Task: estimate the r2SCAN+rVV10 result for the reaction Br* + H* → HBr (ligand's removal by adsorbed hydrogen; following HBr → Br* + H*) on clean Ta(110) (1.23 nm² cell).
Answer: ΔZPE of reaction (to separated products) -0.05 eV

Q: What does G0W0@ωB97X-D3(BJ)//ωB97X-D3(BJ) give for gaseous MoBr2(CO)4 (name: dibromotetracarbonylmolybdenum) (remark: not checked against measurements)?
A: The ionisation energy of occupied level 13, counted from the highest, degenerate levels grouped is 17.1 eV, the ionisation energy of occupied level 14, counted from the highest, degenerate levels grouped is 19.8 eV, the ionisation energy of occupied level 15, counted from the highest, degenerate levels grouped is 20.1 eV, the ionisation energy of occupied level 16, counted from the highest, degenerate levels grouped is 23.2 eV and the ionisation energy of occupied level 17, counted from the highest, degenerate levels grouped is 36.0 eV.

Q: What does RPBE on rescaled PBEsol geometries give for (100) cleavage with Sn replacing Fe atoms at the fracture plane in Fe (iron) (Im-3m, #229) (3.22 Sn per nm² or 1 per 4 primitive cells of the plane, neutral cell, cut between atomic planes 1.39 Å apart) (remark: not checked against measurements)?
A: The relaxed work of separation W_sep (both surfaces combined) is 3.32 J/m².

Task: estimate the HSE result for Pb_{Hf} in zircon-type hafnium silicate (remark: a charge may not be stable).
Answer: 0–0 transition energy for hole capture starting from charge state -1 3.65 eV, relaxation energy E_rel (hole capture, initial charge -1) 1.10 eV, mean phonon energy Eph for capture of a hole by the -1 charge state 80 meV, lower limit on the Huang–Rhys factor for hole capture by a center of charge -1 13.7, classical barrier ΔEb for non-radiative hole capture in the -1 charge state 1.47 eV and Eem (radiative h⁺ capture, initial charge -1) 2.55 eV

Task: estimate the rev-vdW-DF2 result for an ordered monolayer of the amine C6H7N (R-NH2 → RNH2*, R = phenyl) on clean Cu(100) (3.94 molecules per nm², 2 per cell) (remark: not checked against measurements; not every molecule is bonded to the surface).
Answer: monolayer formation energy per molecule from the uncoated substrate and the vapor (negative values favorable) -0.91 eV and monolayer formation energy per unit area from the uncoated surface and the gas (negative if favourable) -3.6 eV/nm²

Task: estimate the optB88-vdW//rev-vdW-DF2 result for the reaction Al(CH3)(Cp)* → Al(Cp)* + CH3* on Al-terminated NiAl(100) (remark: this method puts whole depositions too far uphill; an adsorbate's ring lies on the surface, and has nearly left its metal).
Answer: reaction energy relative to isolated adsorbed species, without coadsorbate interactions -0.37 eV

Q: What does harmonic transition-state theory on r2SCAN+rVV10//rev-vdW-DF2 give for the H2O* → OH* + H* step on the (10-15) facet of Ru precovered with 0.6 p-cymene per nm² (1.69 nm² cell, cymene: p-cymene) (remark: the same calculation in rev-vdW-DF2 missed its lab check on clean surfaces' barriers; the search may have missed a lower arrangement of the layer)?
A: The 200 °C forward rate constant, log10(k/s⁻¹) is 7.0, the 300 °C forward rate constant, log10(k/s⁻¹) is 8.0, the 400 °C forward rate constant, log10(k/s⁻¹) is 8.7 and the 300 °C reverse rate constant per site at unit coverages, log10(k/s⁻¹) is -1.1.

Q: What does HSE06 on r2SCAN geometries give for a Ga atom (bonded to 5 O; 3.31 Å from the defect) at an O vacancy with one H 3.9 Å away (charge -1; as H on metal; the missing O was bonded to 2 Ga and 2 Zn; the metals nearest to the vacant site are Ga at 1.4 Å, Ga at 1.7 Å, Ga at 2.1 Å, Ga at 3.0 Å and Ga at 3.6 Å) in amorphous oxide of Ga and Zn in the atomic ratio 5:1 (remark: such values missed their lab check; a learned potential made the glass; metals trap two of the electrons)?
A: The gallium-71 quadrupolar coupling C_Q is -32.2 MHz.

Q: What does RPBE give for Ti at the coincidence interface of Mo(110) with Ti(0001) (one solute atom per 1.05 nm², matched at 15:14 surface cells, rotated by 0.4°, Ti strained by 1.4% and -0.6%) (remark: the same calculation in r2SCAN missed its lab check; an idealized interface, with no sites tried inside the Ti; the partner has distorted; a lower, rearranged form isn't counted; the host has moments that may be an artifact)?
A: The ΔW_sep per solute atom (Rice-Wang), solute on the Ti fracture surface, negative for embrittlement is 1.36 eV.

Task: estimate the r²SCAN result for a Si dangling bond (backed by three O) near the interface of SiO2 on Si0.75Ge0.25(001) strained to Si (3.6 Å into the amorphous SiO2 from interface 2, total charge 0, reaction: Si• + NH3 → Si-NH2 + H) (remark: one path at one site in one model; the bonds that change differ from those named; an end point may not be fully relaxed; the products have a lower arrangement; not checked against measurements).
Answer: reverse reaction barrier 0.09 eV

Q: What does RPBE give for diffusion of nitrogen along the Σ3 (111)[1-10] symmetrical tilt grain boundary in face-centered cubic iridium (remark: the same calculation in r2SCAN missed its lab check)?
A: The diffusion barrier of interstitial N along [1-10] is 1.80 eV and the diffusion barrier of interstitial N along [11-2] is 1.80 eV.

Q: What does RPBE//r2SCAN+rVV10 give for the etch step (*N)2(*NH)Si(OH) + HF(g) + H2O(g) → (*N)(*NH)SiF(OH) + *NH + H2O(g) (HF breaking the Si-N back bond (to *N), with H2O as the proton's relay) on β-Si3N4(0001) with 6.0 OH and 6.0 NH per nm² (1.50 nm² cell) (remark: r2SCAN+rVV10 missed its lab check on barriers; a higher saddle may lie on the way; the saddle covers only a later part of the step; the saddle covers only part of the step; the surface is metastable, as it has a lower form)?
A: The activation energy of the reverse reaction starting from the adsorbed products is 0.38 eV.

Task: estimate the HSE06 on r2SCAN geometries result for an O atom (bonded to 1 Ga and 3 Zn at 1.89 to 2.12 Å) in In-Ga-Zn oxide (amorphous, 5:1:6 metal atomic ratio) (defect-free, quenched sample 6) (remark: such values missed their lab check; a learned potential made the glass).
Answer: NQCC C_Q for ¹⁷O -2.32 MHz

Q: What does r2SCAN+rVV10//rev-vdW-DF2 give for MoO2Br2 on Si-terminated tetragonal MoSi2(112) with 4.0 N(CH3)2 nm⁻² preadsorbed (1.24 nm² cell) (remark: the same calculation in rev-vdW-DF2 missed its lab check on clean surfaces; the surface itself rearranges)?
A: The adsorption energy (negative values indicate binding) is -3.19 eV.

Task: estimate the r²SCAN result for an H atom (of a hydroxyl; nearest O at 0.986 and 1.76 Å; its O has In at 2.09 Å (which has 5 O), In at 2.16 Å (6 O)) at interstitial H (charge +1; as a hydroxyl; nearest metals Ga at 2.4 Å, In at 2.5 Å, In at 2.5 Å, Zn at 2.7 Å and Ga at 2.9 Å) in amorphous In-Ga-Zn oxide (In:Ga:Zn = 1:3:2) (remark: such values missed their lab check, which had only other elements; a learned potential made the glass).
Answer: nuclear quadrupole coupling constant C_Q of ²H 0.224 MHz and asymmetry parameter η of the electric field gradient tensor 0.12

Q: What does HSE06 ΔSCF give for an N atom (bonded to 3 Ga at 1.85 Å; 2.1 Å from the defect's centre; 3.5 Å into the GaN from the interface at the N face (000-1) of GaN) at a Ga vacancy (charge -2; spin moment 1 μB; 4.2 Å into the GaN from the interface at the N face (000-1) of GaN) in a stack of Al2O3/GaN(0001) interface (remark: atoms' shifts narrowly missed their lab check; one small model of the interface; the glass has partly ordered; the mean of any spin-split line)?
A: The N 1s BE shift (reference: mean line position inside defect-free GaN) is -2.18 eV.